Relaxed structures from a DFT study of a Si vacancy near the interface of SiO2 on Si(111)

They can include metastable forms and reference structures, such as a clean host or a free molecule. Learned potentials proposed many of the starting structures, and made any amorphous part.

A periodic cell (H6O85Si181, charge -2), relaxed in HSE06:
272
Lattice="11.5491 0 0 0 13.3358 0 -0.2515 0.7446 30.4363" pbc="T T T"
Si 9.522 3.604 0.568
Si 7.575 0.191 0.667
Si 11.416 0.266 0.716
Si 0.006 6.885 0.734
Si 3.732 6.92 0.738
Si 9.559 10.238 0.695
Si 5.572 10.312 0.722
Si 3.752 0.377 0.812
Si 1.934 3.439 0.766
Si 5.648 3.581 0.847
Si 1.822 10.262 0.757
Si 7.601 6.837 0.858
Si 7.623 2.448 1.419
Si 7.56 9.148 1.383
Si 11.434 2.492 1.464
Si 1.873 5.709 1.498
Si 9.59 5.786 1.499
Si 11.462 9.116 1.517
Si 1.821 12.506 1.472
Si 5.642 12.504 1.533
Si 9.509 12.456 1.487
Si 5.636 5.805 1.589
Si 3.714 9.13 1.56
Si 3.793 2.486 1.784
Si 7.616 2.453 3.809
Si 11.439 2.48 3.845
Si 7.58 9.135 3.788
Si 1.812 12.481 3.845
Si 9.511 12.462 3.846
Si 1.839 5.761 3.867
Si 5.652 5.807 3.924
Si 9.557 5.784 3.857
Si 3.721 9.121 3.913
Si 11.438 9.119 3.869
Si 5.653 12.475 3.889
Si 3.759 2.471 4.072
Si 9.524 1.349 4.636
Si 7.608 4.681 4.617
Si 9.5 8.017 4.633
Si 7.586 11.343 4.63
Si 11.437 11.353 4.636
Si 1.79 1.348 4.69
Si 5.711 1.346 4.7
Si 3.745 4.707 4.749
Si 11.459 4.684 4.677
Si 1.789 7.985 4.681
Si 5.67 8.038 4.667
Si 3.72 11.358 4.67
Si 1.798 1.346 7.045
Si 5.694 1.343 7.043
Si 9.52 1.353 6.997
Si 7.607 4.691 6.977
Si 11.449 4.688 7.027
Si 5.665 8.029 7.023
Si 9.504 8.009 7.01
Si 3.722 11.347 7.031
Si 7.593 11.342 6.994
Si 11.429 11.354 6.997
Si 3.746 4.7 7.075
Si 1.761 7.978 7.053
Si 3.741 0.241 7.811
Si 7.611 0.222 7.797
Si 11.422 0.23 7.818
Si 1.815 3.575 7.82
Si 5.693 3.58 7.786
Si 9.521 3.579 7.771
Si 3.726 6.927 7.816
Si 7.583 6.906 7.805
Si 1.781 10.217 7.792
Si 9.512 10.235 7.8
Si 5.664 10.25 7.803
Si 11.376 6.873 7.913
Si 5.717 3.591 10.128
Si 9.515 3.586 10.113
Si 1.76 10.198 10.147
Si 7.604 13.56 10.146
Si 1.82 3.583 10.165
Si 3.701 6.912 10.158
Si 7.585 6.881 10.168
Si 5.673 10.241 10.16
Si 9.513 10.234 10.168
Si 3.744 13.58 10.176
Si 11.423 13.578 10.176
Si 11.297 6.811 10.332
Si 7.635 2.445 10.899
Si 3.783 2.506 10.897
Si 11.43 2.481 10.925
Si 5.632 5.813 10.922
Si 3.72 9.143 10.896
Si 1.799 12.428 10.905
Si 5.682 12.465 10.94
Si 1.792 5.798 10.978
Si 7.595 9.121 10.952
Si 11.387 9.072 11.004
Si 9.503 12.457 10.978
Si 9.322 5.662 11.216
Si 3.859 2.562 13.241
Si 7.807 2.761 13.216
Si 3.72 9.187 13.232
Si 1.803 12.419 13.249
Si -0.019 2.573 13.269
Si 1.888 5.776 13.331
Si 5.885 5.826 13.259
Si 7.636 9.172 13.317
Si 9.508 12.526 13.348
Si 5.738 12.578 13.297
Si 11.297 8.989 13.374
Si 8.263 5.279 13.595
Si 1.909 1.373 13.813
Si 5.856 1.546 13.949
Si 5.658 8.075 13.904
Si 11.374 4.824 13.966
Si 1.825 8.028 14.034
Si 3.789 11.409 14.013
Si 9.608 1.46 14.069
Si 3.885 4.779 14.137
Si 9.324 7.716 14.13
Si 11.384 11.297 14.057
Si 7.59 11.384 14.158
Si 7.877 4.826 16.003
Si 1.969 1.395 16.093
Si 5.721 8.081 16.221
Si 5.796 1.49 16.285
Si 0.07 4.737 16.303
Si 1.902 8.074 16.387
Si 3.769 11.406 16.362
Si 11.392 11.403 16.41
Si 9.643 1.481 16.464
Si 9.495 7.996 16.503
Si 3.853 4.771 16.567
Si 7.569 11.376 16.57
Si 5.952 3.752 16.97
Si 0.099 13.675 17.019
Si 3.866 13.667 16.974
Si 1.886 3.496 17.131
Si -0.021 6.948 17.133
Si 7.502 6.855 17.12
Si 1.793 10.319 17.074
Si 7.661 13.691 17.126
Si 9.68 3.769 17.17
Si 5.584 10.189 17.239
Si 3.888 7.083 17.263
Si 9.508 10.21 17.281
H 3.846 13.728 18.455
O 0.566 0.485 18.614
O 6.319 3.96 18.588
O 1.63 2.998 18.72
O 6.945 6.548 18.676
O 1.686 10.351 18.715
O 7.47 0.53 18.764
O 9.771 3.964 18.83
O 4.16 7.462 18.884
O 5.291 9.868 18.864
O 9.536 10.03 18.943
Si 0.228 6.846 19.448
Si 1.245 1.644 19.509
Si 6.637 5.216 19.56
H 1.288 5.879 19.82
Si 4.578 8.743 19.81
O 10.345 6.289 20.063
O 0.661 8.304 20.088
Si 1.664 9.583 20.12
Si 8.052 13.322 20.142
Si 9.573 4.857 20.166
O 7.973 11.716 20.177
O 2.557 1.066 20.269
O 9.572 13.806 20.339
O 7.983 4.979 20.42
Si 8.916 10.42 20.371
O 3.193 9.224 20.5
O 5.377 5.328 20.608
O 0.176 1.923 20.694
O 5.567 8.486 21.102
O 8.022 9.266 21.061
O 1.162 10.648 21.224
O 7.225 0.574 21.369
Si 10.692 0.906 21.402
O 10.089 10.733 21.42
O 10.131 4.152 21.499
O 4.767 1.399 21.568
Si 3.169 1.451 21.696
O -0.104 12.911 21.913
Si 6.736 9.14 22.027
Si -0.079 11.299 21.993
O 2.706 2.943 22.137
Si 5.225 5.472 22.211
Si 6.049 0.885 22.382
O 1.437 6.784 22.55
O 10.085 1.777 22.636
O 6.308 10.579 22.633
O 6.656 6.051 22.663
O 3.978 6.403 22.717
Si 10.443 3.354 22.842
H 0.634 7.171 22.892
O 2.658 13.769 22.86
O 5.142 4.07 23.02
O 5.623 12.948 23.247
O 0.425 3.511 23.25
O 6.591 1.972 23.433
O 7.129 8.364 23.419
Si 1.986 3.396 23.517
O 0.036 10.857 23.534
Si 2.594 6.323 23.579
Si 6.051 11.55 23.883
Si 7.032 6.86 23.989
Si 5.976 3.267 24.138
O 9.665 3.977 24.104
O 2.497 4.798 24.072
Si 2.263 0.706 24.409
O 8.423 6.297 24.628
O 2.309 2.296 24.656
O 0.753 13.582 24.686
O 7.2 4.049 24.816
O 4.822 11.075 24.811
Si 0.726 10.582 24.949
O 7.33 11.737 24.876
H 9.855 13.095 24.89
O 5.808 6.613 25.047
O 2.384 7.144 24.978
O 2.304 10.887 24.968
Si 8.635 4.73 25.056
O 0.595 9.017 25.274
O 4.979 2.885 25.351
O 3.305 13.261 25.367
Si 3.549 11.678 25.595
Si 11.108 13.047 25.638
O -0.002 11.529 26.037
Si 1.479 7.926 26.067
Si 7.53 11.968 26.468
O 9.089 4.614 26.606
Si 5.731 6.261 26.63
Si 5.062 3.253 26.921
O 0.348 7.133 26.945
O 8.932 11.295 26.92
O 7.51 13.533 26.853
O 5.774 4.703 27.038
O 10.966 13.94 26.965
O 7.039 7.002 27.17
O 2.472 8.575 27.17
O 3.764 11.459 27.186
O 4.365 6.801 27.266
O 6.358 11.256 27.29
O 3.618 3.305 27.616
O 5.899 2.116 27.689
O 8.463 2.4 27.829
O 10.916 3.124 27.809
O 10.626 9.364 27.793
O 1.556 1.764 27.946
Si 9.407 3.69 27.9
Si 7.277 1.343 27.968
Si 3.755 8.077 28.02
O 4.878 9.226 28.015
Si 5.007 10.831 28.02
Si -0.04 1.638 28.063
O 9.474 7.039 28.071
Si 10.91 7.778 28.067
Si 9.304 10.256 28.099
O 8.067 9.217 28.231
Si 7.977 7.608 28.295
Si 2.677 2.623 28.726
O 9.214 4.417 29.338
O 7.262 0.736 29.459
O 11.079 1.063 29.505
O -0.006 7.603 29.533
O 3.372 7.69 29.526
O 9.453 11.064 29.482
O 5.047 11.319 29.545
O 3.494 1.563 29.646
O 1.972 3.801 29.605
O 7.298 7.216 29.686
H 1.589 10.966 29.701
H 5.234 4.334 29.802

A periodic cell (H6O85Si181, charge -1, net moment 1 μB), relaxed in HSE06:
272
Lattice="11.5491 0 0 0 13.3358 0 -0.2515 0.7446 30.4363" pbc="T T T"
Si 9.512 3.604 0.563
Si 7.561 0.195 0.658
Si 11.406 0.267 0.714
Si -0.003 6.881 0.727
Si 3.724 6.919 0.732
Si 9.553 10.237 0.695
Si 5.567 10.308 0.726
Si 3.742 0.377 0.803
Si 1.925 3.439 0.761
Si 5.638 3.58 0.845
Si 7.595 6.833 0.846
Si 1.814 10.258 0.764
Si 7.614 2.45 1.417
Si 7.555 9.144 1.379
Si 11.423 2.493 1.461
Si 1.863 5.708 1.494
Si 9.581 5.785 1.497
Si 11.453 9.111 1.519
Si 1.812 12.506 1.466
Si 5.632 12.504 1.526
Si 9.497 12.459 1.481
Si 5.629 5.805 1.582
Si 3.709 9.126 1.563
Si 3.782 2.484 1.779
Si 7.603 2.456 3.808
Si 11.424 2.481 3.843
Si 7.57 9.135 3.784
Si 1.801 12.481 3.839
Si 9.498 12.469 3.844
Si 1.822 5.761 3.866
Si 5.64 5.806 3.92
Si 9.542 5.785 3.856
Si 3.717 9.117 3.916
Si 11.424 9.117 3.873
Si 5.643 12.476 3.879
Si 3.744 2.471 4.066
Si 9.508 1.357 4.644
Si 7.595 4.683 4.62
Si 9.483 8.016 4.636
Si 7.575 11.345 4.624
Si 11.424 11.356 4.629
Si 1.775 1.347 4.684
Si 5.697 1.347 4.691
Si 3.729 4.707 4.741
Si 11.44 4.683 4.68
Si 1.78 7.985 4.676
Si 5.667 8.033 4.673
Si 3.712 11.359 4.659
Si 1.779 1.345 7.039
Si 5.676 1.343 7.033
Si 9.499 1.364 7.013
Si 7.584 4.69 6.984
Si 11.42 4.687 7.036
Si 1.759 7.984 7.048
Si 5.662 8.021 7.034
Si 9.48 8.011 7.016
Si 7.581 11.347 6.988
Si 3.717 11.351 7.018
Si 11.417 11.356 6.991
Si 3.722 4.7 7.067
Si 3.724 0.242 7.802
Si 7.589 0.226 7.8
Si 11.402 0.232 7.816
Si 1.79 3.575 7.814
Si 5.665 3.578 7.776
Si 9.489 3.591 7.812
Si 3.717 6.923 7.816
Si 7.574 6.892 7.844
Si 1.778 10.226 7.777
Si 5.655 10.249 7.794
Si 9.499 10.24 7.795
Si 11.365 6.885 7.888
Si 5.677 3.589 10.112
Si 1.773 10.216 10.128
Si 5.663 10.242 10.148
Si 1.791 3.58 10.159
Si 9.464 3.588 10.175
Si 3.71 6.908 10.158
Si 7.544 6.88 10.227
Si 9.502 10.251 10.162
Si 3.724 13.581 10.165
Si 7.574 13.574 10.15
Si 11.399 13.576 10.174
Si 11.312 6.854 10.297
Si 3.749 2.501 10.894
Si 7.566 2.455 10.944
Si 11.397 2.481 10.921
Si 1.779 5.805 10.941
Si 3.717 9.139 10.892
Si 1.783 12.439 10.9
Si 5.658 12.459 10.935
Si 5.603 5.774 10.985
Si 7.59 9.132 10.95
Si 11.4 9.114 10.978
Si 9.472 12.471 10.98
Si 9.356 5.718 11.214
Si 3.774 2.54 13.236
Si 3.771 9.129 13.226
Si 1.799 12.431 13.243
Si 11.414 2.497 13.264
Si 7.546 2.707 13.272
Si 5.815 5.605 13.323
Si 1.83 5.825 13.284
Si 7.606 9.139 13.31
Si 11.414 9.135 13.343
Si 5.677 12.489 13.291
Si 9.45 12.54 13.348
Si 9.325 5.672 13.732
Si 1.845 1.369 13.83
Si 5.686 7.923 13.898
Si 5.717 1.421 13.956
Si 1.856 8.05 14.047
Si 3.754 11.348 14.023
Si 9.45 1.482 14.089
Si -0.077 4.71 14.087
Si 3.758 4.751 14.133
Si 11.379 11.393 14.072
Si 9.493 8.005 14.183
Si 7.562 11.354 14.173
Si 7.977 4.881 15.804
Si 1.968 1.392 16.108
Si 5.74 8.09 16.203
Si 5.786 1.489 16.282
Si 0.12 4.743 16.408
Si 1.938 8.094 16.397
Si 3.778 11.413 16.37
Si 11.403 11.432 16.424
Si 9.623 1.492 16.474
Si 9.555 8.051 16.546
Si 3.871 4.782 16.556
Si 7.573 11.386 16.585
Si 6.011 3.788 16.839
Si 7.55 6.878 17.041
Si 0.091 13.698 17.034
Si 3.864 13.673 16.998
Si 1.803 10.34 17.087
Si 7.647 13.703 17.148
Si 1.948 3.48 17.17
Si 9.685 3.785 17.157
Si 0.026 6.978 17.164
Si 5.595 10.195 17.238
Si 3.92 7.091 17.267
Si 9.526 10.254 17.319
O 6.421 4.006 18.447
H 3.807 13.71 18.478
O 0.551 0.506 18.624
O 7.02 6.547 18.595
O 1.665 2.994 18.746
O 1.667 10.357 18.721
O 7.452 0.539 18.781
O 9.759 3.986 18.81
O 4.185 7.463 18.884
O 5.301 9.868 18.854
O 9.56 10.051 18.969
Si 1.249 1.643 19.535
Si 6.679 5.227 19.491
Si 0.254 6.858 19.483
H 1.316 5.889 19.837
Si 4.588 8.751 19.813
O 10.364 6.292 20.06
O 0.67 8.317 20.115
Si 1.667 9.601 20.135
Si 9.583 4.865 20.163
O 7.984 11.725 20.174
Si 8.05 13.332 20.157
O 9.567 0.497 20.341
O 2.548 1.036 20.286
O 7.993 4.996 20.394
Si 8.923 10.434 20.396
O 5.414 5.321 20.535
O 3.201 9.239 20.487
O 0.173 1.94 20.703
O 5.575 8.493 21.098
O 8.025 9.274 21.066
O 1.167 10.668 21.232
O 7.225 0.566 21.391
Si 10.687 0.921 21.411
O 10.091 10.745 21.446
O 10.131 4.149 21.488
O 4.766 1.377 21.566
Si 3.169 1.428 21.712
O -0.105 12.925 21.911
Si 6.738 9.148 22.036
Si -0.074 11.315 22.011
O 2.706 2.922 22.139
Si 5.24 5.469 22.149
Si 6.043 0.876 22.398
O 1.432 6.759 22.539
O 10.087 1.791 22.647
O 6.652 6.074 22.627
O 6.309 10.588 22.632
O 3.976 6.382 22.653
Si 10.449 3.368 22.845
H 0.648 7.165 22.906
O 2.659 13.751 22.875
O 5.17 4.064 22.952
O 0.432 3.534 23.242
O 5.615 12.944 23.265
O 6.58 1.966 23.444
O 7.117 8.37 23.425
Si 1.991 3.39 23.517
O 0.044 10.874 23.547
Si 2.61 6.31 23.555
Si 6.05 11.546 23.895
Si 7.019 6.857 23.975
Si 5.969 3.282 24.114
O 9.669 3.998 24.097
O 2.53 4.787 24.058
Si 2.258 0.697 24.424
O 8.412 6.302 24.613
O 2.294 2.289 24.659
O 0.748 13.571 24.697
O 7.197 4.056 24.792
O 4.822 11.067 24.82
O 7.333 11.728 24.882
H 9.853 13.074 24.897
Si 8.628 4.739 25.048
O 5.796 6.594 25.031
O 2.393 7.138 24.952
Si 0.732 10.578 24.961
O 2.308 10.883 24.979
O 4.95 2.934 25.319
O 0.601 9.007 25.259
O 3.305 13.259 25.381
Si 3.551 11.675 25.606
Si 11.104 13.034 25.65
Si 1.489 7.915 26.049
O 0.002 11.518 26.054
Si 7.536 11.963 26.473
O 9.075 4.617 26.599
Si 5.731 6.256 26.621
Si 5.05 3.26 26.899
O 0.358 7.128 26.935
O 8.938 11.29 26.922
O 7.521 13.528 26.854
O 5.781 4.7 27.036
O 10.956 13.936 26.97
O 7.036 7.009 27.153
O 2.481 8.567 27.152
O 3.767 11.455 27.197
O 4.367 6.793 27.263
O 6.364 11.256 27.3
O 5.881 2.1 27.638
O 3.612 3.312 27.608
O 8.44 2.412 27.831
O 10.9 3.123 27.803
O 10.632 9.359 27.791
O 1.547 1.772 27.939
Si 9.394 3.695 27.895
Si 7.262 1.345 27.954
Si 3.757 8.072 28.013
O 4.884 9.219 28.012
Si 5.011 10.823 28.024
Si -0.049 1.641 28.059
O 9.475 7.034 28.052
Si 10.914 7.771 28.055
Si 9.31 10.25 28.1
O 8.072 9.212 28.234
Si 7.979 7.603 28.283
Si 2.67 2.629 28.717
O 9.207 4.422 29.335
O 7.232 0.751 29.452
O 11.074 1.07 29.506
O -0.014 7.592 29.528
O 3.366 7.692 29.521
O 9.457 11.058 29.485
O 3.485 1.569 29.64
O 1.965 3.805 29.601
O 5.043 11.307 29.551
O 7.302 7.206 29.676
H 1.58 10.956 29.708
H 5.226 4.331 29.801

A periodic cell (H6O85Si181, charge -3, net moment 1 μB), relaxed in HSE06:
272
Lattice="11.5491 0 0 0 13.3358 0 -0.2515 0.7446 30.4363" pbc="T T T"
Si 9.51 3.609 0.584
Si 7.563 0.198 0.681
Si 11.403 0.271 0.731
Si -0.002 6.89 0.749
Si 9.544 10.24 0.711
Si 5.561 10.318 0.74
Si 3.74 0.383 0.824
Si 1.923 3.445 0.776
Si 3.724 6.927 0.751
Si 1.806 10.266 0.774
Si 5.634 3.587 0.86
Si 7.59 6.846 0.87
Si 7.612 2.454 1.429
Si 7.548 9.153 1.396
Si 11.425 2.497 1.47
Si 1.867 5.713 1.504
Si 9.58 5.792 1.503
Si 11.449 9.118 1.53
Si 1.811 12.512 1.479
Si 5.632 12.511 1.541
Si 9.498 12.459 1.494
Si 5.629 5.81 1.598
Si 3.705 9.135 1.568
Si 3.781 2.49 1.794
Si 7.61 2.459 3.816
Si 11.433 2.483 3.849
Si 7.569 9.14 3.796
Si 1.806 12.484 3.85
Si 1.836 5.766 3.87
Si 5.648 5.811 3.933
Si 9.55 5.789 3.861
Si 3.719 9.126 3.918
Si 11.426 9.12 3.881
Si 5.648 12.482 3.894
Si 9.504 12.466 3.853
Si 3.752 2.475 4.081
Si 9.522 1.352 4.629
Si 7.607 4.684 4.614
Si 9.489 8.018 4.631
Si 7.583 11.346 4.626
Si 11.434 11.354 4.629
Si 1.787 1.347 4.684
Si 5.709 1.351 4.695
Si 3.745 4.71 4.746
Si 11.459 4.687 4.664
Si 1.79 7.988 4.667
Si 5.668 8.037 4.671
Si 3.721 11.361 4.661
Si 1.796 1.343 7.037
Si 5.693 1.349 7.039
Si 9.519 1.354 6.991
Si 7.604 4.691 6.975
Si 11.45 4.689 7.013
Si 1.771 7.984 7.035
Si 5.664 8.025 7.031
Si 9.486 8.006 7.008
Si 7.591 11.344 6.988
Si 11.427 11.35 6.988
Si 3.726 11.35 7.021
Si 3.747 4.703 7.072
Si 3.744 0.241 7.799
Si 7.611 0.224 7.788
Si 11.421 0.225 7.804
Si 1.816 3.573 7.804
Si 5.693 3.583 7.788
Si 9.524 3.582 7.76
Si 3.724 6.925 7.818
Si 7.576 6.893 7.828
Si 1.788 10.22 7.774
Si 9.51 10.233 7.788
Si 5.666 10.25 7.797
Si 11.382 6.884 7.865
Si 5.723 3.602 10.132
Si 9.517 3.584 10.103
Si 1.778 10.204 10.128
Si 7.609 13.568 10.137
Si 1.824 3.577 10.15
Si 3.723 6.9 10.164
Si 7.558 6.862 10.204
Si 5.678 10.24 10.155
Si 9.513 10.23 10.156
Si 3.753 13.583 10.163
Si 11.425 13.566 10.162
Si 11.32 6.837 10.264
Si 3.79 2.505 10.887
Si 7.639 2.451 10.908
Si 11.432 2.472 10.902
Si 1.782 5.8 10.939
Si 3.726 9.137 10.89
Si 7.599 9.111 10.946
Si 1.81 12.431 10.891
Si 5.69 12.467 10.933
Si 5.616 5.79 11.017
Si 11.404 9.086 10.976
Si 9.501 12.451 10.967
Si 9.374 5.689 11.163
Si -0.042 2.473 13.248
Si 3.86 2.573 13.23
Si 7.86 2.826 13.214
Si 3.745 9.183 13.226
Si 1.814 12.422 13.237
Si 1.764 5.799 13.29
Si 11.337 9.033 13.347
Si 7.597 9.109 13.309
Si 9.493 12.488 13.338
Si 5.75 12.589 13.29
Si 5.821 5.684 13.371
Si 9.036 5.294 13.667
Si 1.934 1.363 13.811
Si 5.895 1.586 13.925
Si 5.627 7.972 13.893
Si 1.83 8.043 14.023
Si 3.799 11.413 14.007
Si 9.572 1.41 14.062
Si 11.356 4.684 14.054
Si 3.74 4.793 14.111
Si 9.391 7.783 14.137
Si 11.394 11.315 14.051
Si 7.581 11.339 14.15
Si 7.93 4.873 15.938
Si 1.981 1.392 16.093
Si 5.723 8.085 16.207
Si 5.819 1.513 16.258
Si 0.072 4.723 16.381
Si 1.915 8.08 16.377
Si 3.783 11.418 16.358
Si 11.402 11.411 16.405
Si 9.649 1.484 16.456
Si 3.851 4.782 16.54
Si 9.507 8.008 16.512
Si 7.572 11.378 16.564
Si 5.983 3.789 16.896
Si 0.103 13.682 17.016
Si 3.892 13.684 16.965
Si 1.923 3.488 17.143
Si 7.509 6.868 17.109
Si -0.006 6.963 17.137
Si 1.804 10.327 17.065
Si 7.666 13.698 17.117
Si 9.659 3.771 17.199
Si 5.589 10.189 17.234
Si 3.897 7.087 17.262
Si 9.517 10.226 17.282
H 3.875 13.751 18.447
O 6.332 4.006 18.525
O 0.565 0.487 18.615
O 1.647 2.994 18.729
O 6.959 6.579 18.675
O 1.687 10.339 18.708
O 7.468 0.529 18.759
O 9.779 3.929 18.866
O 4.155 7.465 18.889
O 5.293 9.87 18.862
O 9.543 10.039 18.946
Si 1.247 1.642 19.512
Si 6.642 5.234 19.533
Si 0.231 6.848 19.453
H 1.285 5.877 19.829
Si 4.579 8.748 19.809
O 10.345 6.285 20.058
O 0.665 8.303 20.102
Si 1.666 9.585 20.117
Si 8.049 13.328 20.138
Si 9.571 4.855 20.176
O 7.974 11.721 20.179
O 2.551 1.053 20.277
O 9.568 13.816 20.339
O 7.978 4.983 20.407
Si 8.917 10.426 20.372
O 3.196 9.234 20.503
O 5.383 5.326 20.591
O 0.175 1.93 20.694
O 5.566 8.491 21.104
O 8.022 9.27 21.059
O 1.158 10.659 21.212
O 7.22 0.582 21.364
Si 10.689 0.914 21.4
O 10.086 10.739 21.427
O 10.117 4.174 21.526
O 4.763 1.396 21.571
Si 3.165 1.443 21.702
O -0.108 12.917 21.912
Si 6.738 9.142 22.029
Si -0.079 11.305 21.992
O 2.7 2.935 22.139
Si 5.226 5.47 22.195
Si 6.048 0.885 22.383
O 10.083 1.783 22.636
O 1.432 6.774 22.556
O 6.316 10.581 22.639
O 6.651 6.056 22.657
O 3.974 6.395 22.705
Si 10.438 3.359 22.857
H 0.642 7.183 22.906
O 2.656 13.763 22.867
O 5.147 4.068 23.005
O 5.627 12.946 23.245
O 0.424 3.515 23.254
O 6.587 1.972 23.434
O 7.131 8.362 23.418
Si 1.984 3.392 23.52
O 0.044 10.859 23.531
Si 2.596 6.318 23.581
Si 6.055 11.552 23.889
Si 7.029 6.857 23.988
Si 5.971 3.27 24.137
O 9.666 3.968 24.126
O 2.504 4.791 24.071
Si 2.261 0.702 24.418
O 8.422 6.293 24.621
O 2.303 2.292 24.659
O 0.751 13.577 24.694
O 7.196 4.051 24.811
O 4.821 11.076 24.809
Si 0.729 10.582 24.95
O 7.33 11.742 24.883
H 9.857 13.094 24.895
O 5.807 6.612 25.048
O 2.381 7.136 24.98
O 2.306 10.893 24.969
Si 8.63 4.731 25.067
O 4.966 2.893 25.344
O 0.603 9.015 25.265
O 3.308 13.262 25.372
Si 3.552 11.678 25.602
Si 11.106 13.046 25.65
O -0.003 11.524 26.037
Si 1.479 7.925 26.072
Si 7.529 11.975 26.478
O 9.078 4.625 26.616
Si 5.729 6.26 26.635
Si 5.045 3.251 26.921
O 0.344 7.142 26.949
O 8.933 11.305 26.926
O 7.507 13.54 26.858
O 5.763 4.699 27.031
O 10.964 13.938 26.973
O 7.044 6.987 27.172
O 2.476 8.576 27.167
O 3.764 11.458 27.191
O 4.365 6.805 27.267
O 6.353 11.264 27.292
O 3.602 3.305 27.613
O 5.88 2.108 27.677
O 8.439 2.415 27.818
O 10.898 3.122 27.806
O 10.621 9.37 27.793
Si 9.393 3.697 27.912
Si 7.264 1.349 27.976
O 1.544 1.773 27.951
Si 3.756 8.081 28.028
O 4.882 9.228 28.005
Si 5.006 10.832 28.032
Si -0.051 1.641 28.076
O 9.472 7.044 28.079
Si 10.907 7.786 28.079
Si 9.296 10.258 28.106
O 8.058 9.217 28.203
Si 7.972 7.61 28.301
Si 2.665 2.631 28.737
O 9.201 4.419 29.346
O 7.251 0.751 29.465
O 11.063 1.069 29.513
O -0.008 7.614 29.541
O 3.372 7.699 29.531
O 9.431 11.057 29.491
O 1.963 3.812 29.608
O 5.041 11.317 29.553
O 3.482 1.57 29.651
O 7.286 7.237 29.689
H 1.567 10.969 29.716
H 5.219 4.34 29.815
